Simulation summary

VMoF6 in R-3, neutral Mo vacancy, 32-atom cell by PBEsol+U → total magnetic moment per cell 14 μB, highest spin magnetic moment among all atomic sites 2.264 μB
Y2MnNi4P3 in P-4m2, neutral nickel-site vacancy (site 2 of 3), 40-atom cell by HSE03 → total magnetic moment per cell 18.3 μB, highest spin magnetic moment among all atomic sites 4.009 μB
CsBi2Br7 in P-1, neutral Br vacancy (site 4 of 7), 40-atom cell by GGA-PBEsol → total magnetic moment per cell 1 μB, highest spin magnetic moment among all atomic sites 0.167 μB
silicon disulfide in P2_1/c, chromium incorporated on the silicon sublattice, 1 in 12 by r2SCAN+D3(BJ) → total magnetic moment per cell 2 μB, highest spin magnetic moment among all atomic sites 1.962 μB
ordered In0.25Ga0.75Sb in Pm, neutral antimony-site vacancy (site 1 of 4), 32-atom cell by r2SCAN+D4 (remark: doubtful: the moment doesn't fit the electron count, so bands are partly filled on this k-mesh) → total magnetic moment per cell 0.684 μB, highest spin magnetic moment among all atomic sites 0.140 μB
beta-copper tetraborate, germanium incorporated on the boron sublattice (site 2 of 2), 1 in 16 by r2SCAN+D3(BJ)-ATM → total magnetic moment per cell 3 μB, highest spin magnetic moment among all atomic sites 0.586 μB
theta-aluminum oxide in C2/m, germanium incorporated on the oxygen sublattice (site 2 of 3), 1 in 36 by r²SCAN → total magnetic moment per cell 2 μB, highest spin magnetic moment among all atomic sites 0.545 μB
wolframite-type magnesium molybdate in P2/c, scandium incorporated on the magnesium sublattice, 1 in 4 by r²SCAN → total magnetic moment per cell 1 μB, highest spin magnetic moment among all atomic sites 0.478 μB
Ta2Nb4As3P3 in C2, neutral arsenic on the niobium site (site 3 of 3), 36-atom cell by r²SCAN (remark: doubtful: the moment doesn't fit the electron count, so bands are partly filled on this k-mesh) → total magnetic moment per cell 0.666 μB, highest spin magnetic moment among all atomic sites 0.151 μB
VP2O7 in P1, nitrogen incorporated on the oxygen sublattice (site 2 of 4), 1 in 28 by r2SCAN+rVV10 → total magnetic moment per cell 3 μB, highest spin magnetic moment among all atomic sites 0.784 μB
Y2Sc3In2N7 in I4mm, C substituting for N (next to 1 In and 5 Sc), 7.14% C by SCAN+rVV10 (remark: doubtful) → total magnetic moment per cell 0.402 μB, highest spin magnetic moment among all atomic sites 0.088 μB
Li3LuBr6 in C2, neutral Br vacancy (site 2 of 3), 30-atom cell by optB88-vdW → total magnetic moment per cell 1.002 μB, highest spin magnetic moment among all atomic sites 0.200 μB